DFT results

MgCd2SSe2 (No. 44); HSE06; calculated band gap E_g: 2.19 eV